DFT results

* monoclinic Sb2SeTe2 in P2/m, isolated sheet, 2 layers: PET-OMAD-S+D3(BJ) (machine-learned potential) cleaving energy 0.8 J/m²
* trigonal Ba2LaFe3O9 in P-3m1, neutral vacancy on the Ba sublattice, 45-atom cell, from the pure elements: DFT-r2SCAN defect formation energy 7.9 eV
* tetragonal Lu2Cu2In in P4/mbm, (1 0 0)-oriented surface, 7.2 Å film: BEEF-vdW WF 3.5 eV
* B2 YbZn, Al substitutional on Zn, 1 in 16: DFT (LDA) (remark: doubtful: it includes the strain energy of another functional's geometry) substitution energy 0.3 eV
* hexagonal TiTe2 (titanium(IV) telluride) in P63mc, S substitutional on Te (site 1 of 2), 1 in 16: r2SCAN+D3(BJ)-ATM density of states within about 0.4 eV of the Fermi energy 0.419 states/eV per atom
* tetragonal Mg3BN3 (magnesium boronitride) in P4/mmm, Si substitutional on N (6-fold site), 1 in 24: DFT-r2SCAN cell length a 3.126 Å, cell parameter along the c axis 7.965 Å, ⟨d⟩ from the doped site to its 6 NNs 2.423 Å, volumetric strain based on volume per atom 4.278 %
* orthorhombic Ni2SnSb in Pmmn, (0 0 1)-oriented surface, 13.5 Å film: MS1 density of states within about 0.2 eV of the Fermi energy 0.563 states/eV per atom
* Co3Pd in I4/mmm, (100) surface, 5.4 Å film: HISS (remark: doubtful: the run may have ended in a false, metastable or unconverged electronic or spin state) WF 4.4 eV
* tetragonal Hf5Te4 in I4/m, Mn substitutional on Hf (13-fold site), 1 in 15: DFT-PBEsol density of states within about 0.4 eV of the Fermi energy 0.603 states/eV per atom, spin polarization near the Fermi level 3.92 %, net μ_spin per cell 2.689 μB, maximum site-projected spin moment 3.326 μB
* trigonal CsNaCd2Sb2 in P-3m1, (11-20)-oriented surface, 9.7 Å film: r2SCAN+D3(BJ)-ATM surface energy γ 0.4 J/m²
* tetragonal CdIn2O4 (cadmium indium oxide) in I41/amd, C substitutional on O, 1 in 16: DFT-r2SCAN calculated width of the largest electronic gap close to E_F 0.358 eV, calculated energy gap between occupied and unoccupied states 0.358 eV
* orthorhombic SnGe3 in Cmcm, (0 0 1)-oriented surface, 6.3 Å film, hydrogen-capped: vdW-DF3-opt1 calculated min. direct gap 1.285 eV